First-principles data

Compound & Space group & Case & Method & Remark & Result \\
\hline
Ru(CH3CH)Cp(CO)2 adsorbed on Ru(10-11) & - & - & RPBE//rev-vdW-DF2 & the same calculation in rev-vdW-DF2 missed its lab check; some starts fell apart, so it may be short-lived & formation energy referenced to solid Ru and gas-phase CH$_{4}$, H$_{2}$O and H$_{2}$ 10.80 eV \\
Ti-doped monoclinic Hf$_{0.5}$Zr$_{0.5}$O$_{2}$ (P21/c) with 12.5% of cation sites substituted & - & in-plane cell vectors of the polar phase's (111) plane scaled by 0% biaxial strain, own orientation of lowest energy, one special quasi-random Hf$_{14}$Zr$_{14}$Ti$_{4}$O$_{64}$ cell & r2SCAN+rVV10 & the monoclinic phase is strongly distorted & effective coordination number around O 3.1; average bond length of O 2.097 Å \\
zinc-blende GaAs & - & platinum at the gallium position, N$_{defect}$ = 1e20 cm^-3, charge state -1, free-carrier scattering omitted & r2SCAN + T-matrix and Boltzmann transport & this method missed its lab check on dopants that give free carriers; the defect's scattering is probably a little low; rough, as its electronic state depends on the k-points; sensitive to a small gap between the defect's levels & lattice thermal conductivity κ$_{L}$ at room temperature for a boundary mean free path of 20 nm 5.05 W/m-K; lattice thermal conductivity κ$_{L}$ at room temperature for a boundary mean free path of 100 nm 8.76 W/m-K; lattice thermal conductivity κ$_{L}$ at room temperature for a boundary mean free path of 1000 nm 13.0 W/m-K \\
monoclinic HfO2 & P21/c & C on O's site next to interstitial H, charge +1, on the O site with 3 Hf at 2.04 to 2.14 Å & r²SCAN & such values missed their lab check & ΔE$_{B}$(O 1s) w.r.t. perfect bulk (initial-state approx., 1 atom, 1.7 Å from defect center) 1.84 eV; ΔE$_{B}$(O 1s) w.r.t. perfect bulk (initial-state approx., 1 atom, 2.4 Å from defect center) -0.05 eV; initial-state chemical shift of the O 1s binding energy with respect to the defect-free host, averaged over 2 atoms located 2.6 Å from the center of the defect 0.22 eV; ΔE$_{B}$(O 1s) w.r.t. perfect bulk (initial-state approx., 1 atom, 2.7 Å from defect center) 0.28 eV; initial-state O 1s core-level binding-energy shift relative to the perfect crystal (single atom 2.9 Å from the defect center, lower value of the 2 inequivalent sites at that distance) 0.18 eV; O 1s BE shift vs. defect-free bulk in the initial-state approximation (single atom 2.9 Å from the defect centre, higher-valued of 2 environments at this distance) 0.48 eV \\
amorphous Si$_{3}$N$_{4}$ with 4.3 NH$_{2}$ and 4.3 NH per 100 Å² of surface & - & inhibitor layer of butylamine (bound by BuNH2 → C4H11N*), 1.16 nm² supercell & HSE06-D3(BJ)//r2SCAN+rVV10 & r2SCAN+rVV10 missed its lab check on layers' densities and losses; another form might fill its gaps; one patch of a glass that a learned potential made; sensitive to the site; the slab has a lower form & ΔE$_{rxn}$ per added molecule, 0.9 → 1.7 nm⁻² -0.67 eV; ΔE$_{rxn}$ per added molecule, 1.7 → 2.6 nm⁻² 0.42 eV \\
acetic acid adsorbed on α-quartz SiO2(0001) with 9.7 geminal silanols per nm² & - & molecularly adsorbed at 0.70 per nm² & r2SCAN+rVV10 & this method missed its lab check & E$_{ads}$ (negative for stable adsorption) -0.73 eV \\
gas-phase reaction HfCl3(OEt) → HfCl2(OEt) + Cl & - & - & a collision-limit estimate on CCSD(T)//PBE0-D3(BJ) & not checked against measurements & log10 of the upper-bound first-order rate constant (s⁻¹) in the high-pressure limit at 200 °C -38.6; log10 of the upper-bound first-order rate constant (s⁻¹) in the high-pressure limit at 300 °C -28.8; log10 of the upper-bound first-order rate constant (s⁻¹) in the high-pressure limit at 400 °C -21.9 \\
wurtzite Al$_{0.67}$Sc$_{0.33}$N alloyed with La at 8.33% of the cation sites & - & uniform switching path through layered-hexagonal, (0001) film, ε$_{biax}$ = +2%, one quasirandom Al$_{28}$Sc$_{16}$La$_{4}$N$_{48}$ cell & r2SCAN+rVV10 & - & average anion displacement relative to the cations 0.928 Å; path-averaged Z* per anion -3.07 e \\
ALD surface step Al(N(CH3)2)Cl2* → AlCl2* + N(CH3)2* on the Al/Sc-terminated Al3Sc(111) slab & - & - & optB88-vdW//rev-vdW-DF2 & the same calculation in rev-vdW-DF2 missed its lab check & reaction barrier measured from the adsorbed reactant 0.89 eV; E$_{a}$,app (from the gas-phase reactant) -1.22 eV \\
amorphous In-Ga-Zn oxide (In:Ga:Zn = 1:1:2) & - & O atom (bonded to 1 In, 1 Ga and 1 Zn; to 1 In, 1 Ga and 2 Zn without the defect; 2.91 Å from the defect) at interstitial H (charge -1; as a hydroxyl; nearest metals Zn at 2.3 Å, Zn at 2.5 Å, Zn at 2.6 Å, In at 2.9 Å and Zn at 2.9 Å) & r²SCAN & not checked against measurements; a learned potential made the glass; it may ionize in a larger cell; metals trap two of the electrons, and in HSE06 such forms are almost never as stable as charge +1; includes a lasting rearrangement of the glass; without the cell's charged background, about 0.2 eV higher per unit of positive charge; with the core hole its sign may differ & initial-state O 1s binding energy relative to the average for oxygen in the defect-free film -0.29 eV; O 1s binding energy shift without final-state effects, relative to the same atom in the absence of the defect -0.30 eV \\
one Ti atom on free-standing monolayer 1T-PtSe2 with one Se vacancy in the upper face & - & at the transition state for passing through & r2SCAN+rVV10 & - & sheet distortion energy (E$_{dist}$) 1.62 eV \\
amorphous indium gallium oxide with an atomic In:Ga ratio of 1:1 & - & Ga atom (bonded to 4 O; 2.80 Å from the defect) at an O vacancy holding one H (charge +1; as H on metal; the missing O was bonded to 1 In and 2 Ga; nearest metals Ga at 1.7 Å, In at 2.2 Å, Ga at 2.8 Å, In at 3.4 Å and Ga at 3.6 Å) & r²SCAN & not checked against measurements; a learned potential made the glass; includes a lasting rearrangement of the glass; without the cell's charged background, about 0.2 eV higher per unit of positive charge; with the core hole its sign may differ & initial-state Ga 1s binding energy relative to the average for gallium in the defect-free film 0.33 eV; Ga 1s binding energy shift without final-state effects, relative to the same atom in the absence of the defect 0.09 eV \\
(111) face of bare copper & - & ordered monolayer of the carboxylic acid C13H10O2 (R-COOH → RCOO* + ½ H2, R = biphenyl-4-yl), Γ = 3.64 molecules nm⁻², 1/cell & BEEF-vdW on rev-vdW-DF2 geometries & not checked against measurements & average reaction energy per adsorbate (uncoated surface and gas as reference, negative = favourable) -0.84 eV; substrate workfunction (WF) before SAM deposition 4.99 eV \\
the aqueous cleavage of the Ge-Ge bond of GeH2(GeH3)-GeH3 (a cluster model of germanium) by water & - & 3 further explicit waters, in pure water, direct path with no adduct & PBE0-D3(BJ)/SMD//B3LYP-D4 & this method missed its lab check; no saddle was found, so a constrained structure stands in for it & TS1 Gibbs energy minus the sum of the isolated reactant Gibbs energies (Ge-O formation, Ge-Ge scission, T = 25 °C) 172.8 kJ mol⁻¹ \\
amorphous In-Ga oxide (In:Ga = 3:1) & - & O atom (bonded to 3 Ga; 2.76 Å from the defect) at interstitial H (charge -1; as H on metal; nearest metals In at 1.8 Å, In at 2.0 Å, Ga at 3.3 Å, Ga at 3.4 Å and Ga at 3.5 Å) & r²SCAN & such values missed their lab check; a learned potential made the glass; usually not the lowest form at this charge; includes a lasting rearrangement of the glass & electric quadrupole coupling constant C_Q of the O-17 nucleus 5.30 MHz; η$_{Q}$ 0.13 \\
intermediate in the aqueous cleavage of the Si-Br bond of Si(SiH3)3-Br (a cluster model of silicon after a halogen's etch) by F⁻ & - & 3 further explicit waters, etchant at 1 mol/L, associative path; at this point: adduct & ωB97M-V/SMD//B3LYP-D4 & - & bond order (Wiberg) of the Si–Br linkage to the departing fragment 0.20; partial charge on the central Si from IAO population analysis 0.46 e; IAO charge on the leaving Br -0.68 e; Wiberg bond index (WBI) for the new Si-F bond 0.48 \\